First-principles data

crystal; symmetry; case; method; remark; result
Sc2BiTe; Pbcm; -; r2SCAN+rVV10; 44% if the elements aren't told apart; area fraction of the dominant facet family in the Wulff shape 24 %
Pd5Se2; C2/c; (111) surface; DFT-r2SCAN; -; r2SCAN molecular adsorption energy of H2O -0.46 eV
Li4O10V5; P1; -; r2SCAN+U; -; "largest local moment 1.50 μB; J_s 0.00 T; ferromagnetic stabilization energy relative to the lowest competing magnetic order -28 meV per magnetic atom"
AgTe2Y; P-42_1m; -; DFT-HSE06; -; calculated lowest direct bandgap 1.49 eV
AsNaZn; P4/nmm; -; DFT-HSE06; -; "calculated lowest direct bandgap 1.22 eV; calculated energy gap including spin-orbit interaction 1.12 eV"
BeCNb3; Cmcm; -; DFT-r2SCAN; -; bulk elastic modulus 208 GPa
C6H12O; Pc; Mg_C; the study of a defect (r2SCAN+rVV10, against HSE06's band edges); -; ΔE_f of the defect at midgap under optimal growth conditions for its formation 3.50 eV
SrCo2(AsO4)2; I41cd; -; r2SCAN+U; -; bulk elastic modulus 99 GPa